| Formula | Case | Method | Remark | Result |
|---|---|---|---|---|
| Ga2O3 in the amorphous phase | O atom (bonded to 3 Ga; to 4 Ga without the defect; 3.93 Å from the defect) at interstitial H (charge -1; as a hydroxyl; nearest metals Ga at 2.4 Å, Ga at 2.5 Å, Ga at 2.7 Å, Ga at 3.3 Å and Ga at 3.3 Å) | HSE06 on r2SCAN geometries | such values missed their lab check; a learned potential made the glass; metals trap two of the electrons; includes a lasting rearrangement of the glass | C_Q(¹⁷O) 4.04 MHz |
| N2 on ruthenium(0001) with a Me-amd precoverage of 3.1 per nm² | 1.59 nm² cell, Me-amd: N,N'-dimethylacetamidinate | RPBE//rev-vdW-DF2 | the same calculation in rev-vdW-DF2 missed its lab check on clean surfaces | energy of adsorption (negative = exothermic) 0.13 eV |
| reaction of SnCl2 with Si2Cl6 to form Sn(SiCl3)Cl and SiCl4 in the gas phase | - | CCSD(T)//ωB97X-D3(BJ) | not checked against measurements | enthalpy of reaction at 298 K 35.0 kJ mol⁻¹ |
| amorphous oxide of In and Ga in the atomic ratio 3:1 | H atom (neighbours In at 1.79 Å (which has 4 O), In at 1.88 Å (5 O); nearest O at 2.51 and 2.52 Å) at interstitial H (charge -1; as H on metal; nearest metals In at 1.8 Å, In at 1.9 Å, In at 3.0 Å, In at 3.1 Å and In at 3.1 Å) | LAK on r2SCAN geometries | such values missed their lab check, which had only other elements; a learned potential made the glass; usually not the lowest form at this charge | C_Q(²H) 0.077 MHz; asymmetry parameter η of the electric field gradient tensor 0.15 |
| amorphous Ga-Zn oxide (Ga:Zn = 1:1) | Zn atom (bonded to 4 O; 3.98 Å from the defect) at an O vacancy (charge +2; the missing O was bonded to 4 Zn; nearest metals Zn at 1.8 Å, Zn at 2.1 Å, Zn at 2.4 Å, Zn at 2.5 Å and Ga at 3.0 Å) | r2SCAN meta-GGA | not checked against measurements; a learned potential made the glass; without the cell's charged background, about 0.2 eV higher per unit of positive charge; with the core hole its sign may differ | initial-state Zn 1s core-level binding energy shift relative to the Zn average in the defect-free film -0.03 eV; initial-state Zn 1s core-level binding energy shift relative to the same atom in the defect-free structure 0.05 eV |
| Cl replacing Co at the Σ11 (113)[1-10] STGB in fluorite-structure CoSi2 | one solute atom per 0.94 nm² | r2SCAN meta-GGA | not checked against measurements; the solute relaxes over 1 Å off that site | ΔE_seg for the lowest-energy segregation site, bulk CoSi2 substitutional reference (negative = attractive) -0.76 eV |
| monoclinic HfO2(-111), initially bare, with O replaced by 2 F at 0.8 per nm² | recoil ejection of HfF from the surface, kick along the outward normal to the group HfF as a whole with ligands that it shared with its neighbours, which has 5 Hf-O, 1 Hf-F and 1 F-Hf bonds to the surface and whose Hf lies 1.23 Å below the highest atom, 1.31 nm² cell at 0 K, one trajectory after a recoil of 19.28 eV, the departing fragment being the kicked atoms with any ligands that hung on them, less any that have broken away | r2SCAN molecular dynamics | may be off, as the trajectory didn't conserve energy well | F_restore on the departing fragment, t = 146.69 fs -0.43 eV/Å; F_restore on the departing fragment, t = 186.24 fs 0.82 eV/Å; F_restore on the departing fragment, t = 226.66 fs 1.65 eV/Å; F_restore on the departing fragment, t = 275.3 fs 1.69 eV/Å; F_restore on the departing fragment, t = 327.47 fs 3.12 eV/Å |
| amorphous In-Zn oxide (In:Zn = 1:1) | O atom (bonded to 1 In and 3 Zn at 1.96 to 2.14 Å), defect-free, quenched sample 5 | r2SCAN meta-GGA | such values missed their lab check; a learned potential made the glass | C_Q(¹⁷O) -1.83 MHz; asymmetry parameter η of the electric field gradient tensor 0.30 |
| atomic H adsorbed on RhSi(011) (MnP-type, indexed with b < a < c, Si termination) pre-dosed to 15.2 F per nm² | 1.58 nm² cell | rev-vdW-DF2 | the surface itself rearranges; the layer rearranges into a lower form than its reference; an adsorbed state may be short-lived; the layer has a lower arrangement that the search missed; may include a further rebuilding of the surface; the layer is metastable | closest H(ads)–Rh(surf) contact 1.68 Å |
| bare (1-102)-oriented α-Al2O3 substrate | ordered monolayer of the sulfonic acid C12H26O3S (R-SO3H → RSO3* + H*, R = dodecyl, H* on a surface anion), 4.11 molecules per nm², 1 per cell | rev-vdW-DF2 | - | number of gauche dihedrals in the tail chains 0 per cell; average number of bonds between adsorbate and surface, Nb 2 per molecule; average length of the bonds between the molecule's oxygen and surface aluminum 1.92 Å |
| amorphous multicomponent oxide with In, Ga and Zn cations in a mole ratio of 1:3:2 | Zn atom (bonded to 4 O; 3.82 Å from the defect) at interstitial H (charge -1; as a hydroxyl; nearest metals Ga at 2.3 Å, Zn at 2.5 Å, Zn at 3.0 Å, In at 3.2 Å and Zn at 3.4 Å) | HSE06 on r2SCAN geometries | such values missed their lab check; a learned potential made the glass; metals trap two of the electrons, and in HSE06 such forms are almost never as stable as charge +1 | ⁶⁷Zn NMR quadrupolar coupling parameter C_Q -18.1 MHz |
| zinc-blende cadmium(II) telluride | In atom occupying a Cd lattice site paired with an As atom occupying a Te lattice site, charge 0, atom: As with 1 In at 2.59 Å and 3 Cd at 2.62 to 2.63 Å, part of the defect | r2SCAN meta-GGA | - | ground-state q_Bader(As) -0.70 e |